Q: What does rev-vdW-DF2 give for an ordered monolayer of the thiol C12H10S (R-SH → RS* + H*, R = biphenyl-4-yl, H* on a surface anion) on bare monoclinic ZrO2(-111) (4.51 molecules per nm², 2 per cell) (remark: this kind of calculation missed its lab check; protons moved, so the layer isn't quite the equation's product)?
A: The monolayer thickness (from the uncoated surface's top atom to the molecules', not counting H) is 9.3 Å.

Q: What does rev-vdW-DF2 give for an ordered monolayer of the thiol C12H23F3S (R-SH → RS* + H*, R = 12,12,12-trifluorododecyl, H* on a surface anion) on pristine α-Al2O3(0001) (3.41 molecules/nm², 2 per cell) (remark: this kind of calculation missed its lab check)?
A: The monolayer thickness (from the uncoated surface's top atom to the molecules', not counting H) is 12.9 Å.

Task: estimate the rev-vdW-DF2 result for an ordered monolayer of the thiol C12H23F3S (R-SH → RS* + ½ H2, R = 12,12,12-trifluorododecyl) on bare (0001)-oriented cobalt surface (3.17 molecules/nm², 1 per cell) (remark: this kind of calculation missed its lab check).
Answer: monolayer thickness (from the uncoated surface's top atom to the molecules', not counting H) 11.4 Å

Task: estimate the rev-vdW-DF2 result for an ordered monolayer of the amine C12H27N (R-NH2 → RNH2*, R = dodecyl) on bare (111) surface of Cu2O (4.84 molecules/nm², 3 per cell) (remark: this kind of calculation missed its lab check; a non-stoichiometric surface may be more stable; not every molecule is bonded to the surface; includes a rearrangement of the surface).
Answer: monolayer thickness (from the uncoated surface's top atom to the molecules', not counting H) 14.5 Å

Task: estimate the rev-vdW-DF2 result for an ordered monolayer of the alcohol C18H38O (R-OH → RO* + ½ H2, R = octadecyl) on bare (110)-oriented tungsten surface (4.04 molecules/nm², 2 per cell) (remark: this kind of calculation missed its lab check).
Answer: monolayer thickness (from the uncoated surface's top atom to the molecules', not counting H) 17.9 Å

Q: What does rev-vdW-DF2 give for an ordered monolayer of the thiol C6H5F9S (R-SH → RS* + ½ H2, R = 1H,1H,2H,2H-perfluorohexyl) on bare Ag(111) (3.47 molecules per nm², 1 per cell) (remark: this kind of calculation missed its lab check; without the metal adatoms that real thiolates bind)?
A: The monolayer thickness (from the uncoated surface's top atom to the molecules', not counting H) is 9.2 Å.

Q: What does rev-vdW-DF2 give for an ordered monolayer of the thiol C18H38S (R-SH → RS* + ½ H2, R = octadecyl) on bare (100) surface of TiN (4.48 molecules/nm², 2 per cell) (remark: this kind of calculation missed its lab check)?
A: The monolayer thickness (from the uncoated surface's top atom to the molecules', not counting H) is 19.8 Å.

Task: estimate the rev-vdW-DF2 result for an ordered monolayer of the carboxylic acid C19H38O2 (R-COOH → RCOO* + H*, R = octadecyl, H* on a surface anion) on bare (101)-oriented anatase TiO2 substrate (3.45 molecules/nm², 2 per cell) (remark: this kind of calculation missed its lab check).
Answer: monolayer thickness (from the uncoated surface's top atom to the molecules', not counting H) 16.1 Å

Q: What does rev-vdW-DF2 give for an ordered monolayer of the aminosilane C22H49NSi (O-H* + R-SiMe2(NMe2) → O-SiMe2R* + HNMe2, R = octadecyl) on 4H-SiC(0001), with one OH on each top Si atom (2.44 molecules/nm², 1 per cell) (remark: this kind of calculation missed its lab check; on the hexagonally stacked one of this polytype's two terraces)?
A: The monolayer thickness (from the uncoated surface's top atom to the molecules', not counting H) is 13.1 Å.

Q: What does rev-vdW-DF2 give for an ordered monolayer of the alkene C8H3F5 (Si-H* + R-CH=CH2 → Si-CH2CH2R*, R = pentafluorophenyl) on Si(100)-(2×1), with one H on each dimer atom (3.38 molecules per nm², 2 per cell) (remark: this kind of calculation missed its lab check)?
A: The monolayer thickness (from the uncoated surface's top atom to the molecules', not counting H) is 7.9 Å.

Task: estimate the rev-vdW-DF2 result for an ordered monolayer of the thiol C12H10S (R-SH → RS* + ½ H2, R = biphenyl-4-yl) on bare (100)-oriented copper surface (4.51 molecules/nm², 2 per cell) (remark: this kind of calculation missed its lab check; without the metal adatoms that real thiolates bind).
Answer: monolayer thickness (from the uncoated surface's top atom to the molecules', not counting H) 9.9 Å

Task: estimate the rev-vdW-DF2 result for an ordered monolayer of the thiol C18H38S (R-SH → RS* + H*, R = octadecyl, H* on a surface anion) on unmodified HfO2(001) in the monoclinic phase (3.79 molecules/nm², 1 per cell) (remark: this kind of calculation missed its lab check).
Answer: monolayer thickness (from the uncoated surface's top atom to the molecules', not counting H) 16.3 Å

Task: estimate the rev-vdW-DF2 result for an ordered monolayer of the thiol C18H38S (R-SH → RS* + H*, R = octadecyl, H* on a surface anion) on bare (10-10) surface of AlN (2.59 molecules/nm², 2 per cell) (remark: this kind of calculation missed its lab check).
Answer: monolayer thickness (from the uncoated surface's top atom to the molecules', not counting H) 12.6 Å

Q: What does rev-vdW-DF2 give for an ordered monolayer of the carboxylic acid C3H6O2 (R-COOH → RCOO* + H*, R = ethyl, H* on a surface anion) on unmodified WO3(001) in the monoclinic phase (1.84 molecules/nm², 1 per cell) (remark: this kind of calculation missed its lab check; protons moved, so the layer isn't quite the equation's product)?
A: The monolayer thickness (from the uncoated surface's top atom to the molecules', not counting H) is 1.8 Å.

Q: What does rev-vdW-DF2 give for an ordered monolayer of the thiol C2H6S (R-SH → RS* + ½ H2, R = ethyl) on bare (110)-oriented molybdenum surface (3.58 molecules/nm², 1 per cell) (remark: this kind of calculation missed its lab check)?
A: The monolayer thickness (from the uncoated surface's top atom to the molecules', not counting H) is 3.8 Å.

Q: What does rev-vdW-DF2 give for an ordered monolayer of the thiol C11H25NS (R-SH → RS* + ½ H2, R = 11-aminoundecyl) on bare Au(111) (4.58 molecules per nm², 1 per cell) (remark: this kind of calculation missed its lab check; without the metal adatoms that real thiolates bind; without the herringbone reconstruction)?
A: The monolayer thickness (from the uncoated surface's top atom to the molecules', not counting H) is 14.1 Å.